Within DFT-PBEsol, the (100) surface of Nb5Pd2 (space group I4/mmm) (8.2 Å film) is found to have a calculated energy band gap of 0.00 eV.